DFT results

compound & case & functional & remark & IR intensity per cell with the field normal to the surface [km/mol] \\
\hline
α-cristobalite SiO2(101) with 4.9 single silanols per nm² & band of the rock of CH3 bonded to Si (mixed with the antisymmetric Si-C stretch of CH3 bonded to Si; motion of the slab's own bonds; the 3rd highest in wavenumber of 3 such; 2 modes per cell) at the reacting site before the step O-SiMe3* + SiH2Cl2 → O-SiH2Cl* + SiMe3Cl (earlier: SiMe3(NMe2) binds at O-H and loses NMe2 as HNMe2), 1.6 nm² cell & r²SCAN+rVV10 & not checked against measurements; less sure, as it couples to atoms that were held & 1.8 \\